First-principles data

1. cubic Sn19Zn4Sr4 in I-43m: r²SCAN B0 43 GPa
2. rhombohedral Co2Fe3 in R-3m: r²SCAN ΔEf -0.2 eV atom⁻¹
3. pyrochlore Hf2Tb2O7, temperature: 300: Boltzmann equation in r2SCAN mean relative phonon linewidth at 300 K (r2SCAN) 14.3 %
4. HBO in Pmmn, (012) surface: r2SCAN+rVV10 E_surf 0.2 J m⁻²
5. L12 Co3Ta in Pm-3m: r²SCAN ΔEf -0.1 eV atom⁻¹
6. cubic MoO3 in I23, temperature: 300: r²SCAN largest eigenvalue of κ_lat (r2SCAN, phonon BTE, T = 300 K) 5.06 W/mK, isotope-pure κph at T = 300 K, averaged over directions (BTE, r2SCAN) 5.42 W/mK, four-phonon contribution to the total scattering rate of heat-carrying phonons at 300 K (BTE, r2SCAN) 6.4 %, phonon mean free path at 50% cumulative lattice thermal conductivity at 300 K (BTE, r2SCAN) 14.0 nm, aa component of the lattice thermal conductivity tensor at 300 K (BTE with r2SCAN force constants) 5.06 W/mK, component of the lattice thermal conductivity tensor along b at 300 K (DFT-r2SCAN, BTE) 5.06 W/mK
7. hexagonal SnMg6Ca3GeSi3 in P6_3: r²SCAN mass per unit volume 2.85 g cm⁻³, energy relative to competing phases 47 meV/atom, cohesive energy of the solid 3.10 eV atom⁻¹
8. PbTe3 in P4/mmm: r2SCAN+rVV10, for the best-conducting or the mean polarisation (remark: above a zero of ε1 at 1.46 eV that is too damped to count) energy of the lowest-lying plasmon mode for the most conducting or the mean polarization 5.62 eV
9. Ba3MgCd5As6 in Pnma: HSE06+D3 ΔEf -0.8 eV atom⁻¹
10. trigonal NiMo3Si6P12 in P31m, temperature: 300: Boltzmann equation in PET-MAD, on a structure that the potential relaxed and DFT didn't proportion of lattice thermal conductivity due to interband phonon tunnelling at 300 K (Boltzmann transport, machine-learned interatomic potential) 6.88 %, MLIP-BTE ratio of four-phonon to total scattering for heat-conducting modes at T = 300 K 6.3 %, thermal-conductivity-weighted median phonon mean free path at 300 K from the BTE with a machine-learning interatomic potential 29.3 nm, BTE-calculated a-axis lattice thermal conductivity κL at T = 300 K using a machine learning potential (MLP) 7.03 W/mK, κL along b at 300 K (BTE, MLIP) 7.03 W/mK, c-axis phonon thermal conductivity κph at T = 300 K (Boltzmann transport equation, MLFF) 1.23 W/mK
11. rhombohedral Li3GeSb3Te7 in R3, temperature: 600, bands: hse06, carriers: electrons, doping: 19: derived from strained cells' stresses (r2SCAN) P-wave velocity VP 2.9 km s⁻¹
12. rhombohedral TaTiBaNaO6 in R3m: DD-r2SCANH with spin-orbit coupling calculated VBM–CBM gap 4.1 eV
13. VOF3 in I41/a: r²SCAN calculated VBM–CBM gap 3.6 eV
14. cubic Al4FeLiO8 in F-43m: r2SCAN+U calculated smallest valence-to-conduction band separation at the same k-point 2.54 eV
15. CaSc4B4ON2 in P-3m1: r²SCAN modulus of elasticity in shear 149 GPa, elastic modulus 349 GPa
16. orthorhombic Al4MoW3B4 in Imm2: r²SCAN net magnetic moment μ 0.0 μ_B/atom
17. monoclinic Na6Ho8O18 in P2_1/c: r2SCAN0 mean atomic volume 13 Å³ per atom
18. cubic SbP(331) in Fm-3m: r²SCAN (remark: perhaps lowered by a distortion) E_surf 0.3 J m⁻²
19. monoclinic Hf2BiNdO7 in Cc: r²SCAN (remark: 4f moments left out) net magnetic moment μ 0.0 μ_B/atom
20. hexagonal TiZr3Hf5 in P-62m: r²SCAN mean atomic volume 22 Å³ per atom
21. orthorhombic ZnAgKTe2 in Pnma: r2SCAN+rVV10 B0 36 GPa
22. trigonal Al2SrGeO6 in P312: r²SCAN modulus of elasticity in shear 64.6 GPa, elastic modulus 165 GPa
23. orthorhombic Mo3GeSi5 in Fmm2: PBEsol mass per unit volume 6.83 g cm⁻³, energy relative to competing phases 15 meV/atom, DOS(EF) 0.08 per eV per atom
24. monoclinic Si15As11 in P2/m: r²SCAN mass per unit volume 3.05 g cm⁻³, energy relative to competing phases 29 meV/atom, cohesive energy of the solid 3.98 eV atom⁻¹